We ran rev-vdW-DF2 on the surface reaction Ta(N(CH3)2)4(NH2)* → Ta(N(CH3)2)3(NH2)* + N(CH3)2* on ε-TaN(10-11) with N termination and found that its r(Ta···N) of the scissile bond in the transition structure is 2.81 Å, its imaginary frequency of the transition state (magnitude, rigid slab) is 46 cm^-1, its Bader charge on the adsorbate in the transition state (net) is -0.24 e and its zero-point vibrational energy correction to the forward reaction barrier is 0.02 eV.